First-principles data

At the HSE06 level, an adatom of Ni on free-standing monolayer 2H-MoSe2 (remark: a hybrid suits the metal reservoir poorly; not checked against measurements) shows a zero-charge defect formation energy, bulk fcc nickel reservoir of 1.83 eV.
At the rev-vdW-DF2 level, cobalt on the nitrogen site in freestanding monolayer h-BN (remark: depends on the cell's size; not checked against measurements) shows a formation energy when neutral (from hcp Co and N2 gas) of 7.26 eV.
At the HSE06 level, substitutional Cr on the Hf site in freestanding 1T-HfS2 monolayer (remark: depends on the cell's size; a hybrid suits the metal reservoir poorly; not checked against measurements) shows a formation energy when neutral (from bcc Cr and hcp Hf) of 3.97 eV.
According to HSE06, a vacancy of S in free-standing monolayer WS2 (2H) under 2% biaxial compression (remark: not checked against measurements) has a neutral defect formation energy (α-sulfur reference) of 2.65 eV, an E_form of the neutral defect, W-rich of 1.30 eV and an E_form of the neutral defect, S-rich of 2.65 eV.